{"compound": "zinc-blende AlP", "space_group": "F-43m", "system": "O on P's site, charge -1, O relaxed off the site, no free-carrier scattering", "method": "HSE06 (partly with r2SCAN force constants) + T-matrix and Boltzmann transport", "remark": "the same calculation in r2SCAN missed its lab check on dopants that give free carriers; the defect's scattering is probably a little low", "critical defect density n_c for a 10% loss of lattice thermal conductivity (LTC) at 300 K [cm⁻³]": 6.7e+18, "critical defect density n_c for a 50% loss of lattice thermal conductivity (LTC) at 300 K [cm⁻³]": 8.1e+19}